## MoI3 adsorbed on Mo(321)
RPBE//rev-vdW-DF2 results
remark: the same calculation in rev-vdW-DF2 missed its lab check; a bond is so stretched that an adsorbate may be little more than its pieces; some starts fell apart, so it may be short-lived
chemisorption or physisorption energy (negative if bound): -6.29 eV
energy of formation from Mo(s), HI(g) and H2(g): -5.94 eV

## CH3F on hydroxylated α-quartz SiO2(0001) with 9.7 geminal (Q2) silanols per nm², undissociated, 0.70 molecules/nm²
rev-vdW-DF2//r2SCAN+rVV10 results
remark: the same calculation in r2SCAN+rVV10 missed its lab check
E_slab+ads − E_slab − E_ads,free: -0.24 eV

## iPrOH adsorbed on β-Si3N4(0001) with 6.0 OH and 6.0 NH per nm², coverage 0.67 per nm², intact
rev-vdW-DF2//r2SCAN+rVV10 results
remark: not checked against measurements; the surface is metastable, as it has a lower form
E_slab+ads − E_slab − E_ads,free: -0.79 eV

## aniline adsorbed on hydroxylated α-Al2O3(0001), with 15.3 bridging OH per nm², undissociated, 0.73 molecules/nm²
HSE06-D3//r2SCAN+rVV10 results
remark: not checked against measurements
E_slab+ads − E_slab − E_ads,free: -0.82 eV

## cymene adsorbed on Ru(0001), cymene: p-cymene
RPBE//rev-vdW-DF2 results
remark: the same calculation in rev-vdW-DF2 missed its lab check
chemisorption or physisorption energy (negative if bound): -0.12 eV
formation energy ΔE_f with respect to gaseous CH4 and H2: 9.88 eV

## CF3COOH on H-terminated Si(111), all top-layer Si dangling bonds capped by H, undissociated, 0.87 molecules/nm²
r2SCAN+rVV10 results
remark: not checked against measurements; at best metastable, as a reacted form is lower in r2SCAN+rVV10
E_slab+ads − E_slab − E_ads,free: -0.26 eV

## O2 adsorbed on an amorphous HfO2 surface carrying 6.7 F per nm², undissociated, 0.84 molecules/nm²
ωB97M-V//r2SCAN+rVV10 results
remark: not checked against measurements; one small patch, and a learned potential made the glass; the surface is metastable, as it has a lower form
E_slab+ads − E_slab − E_ads,free: -0.28 eV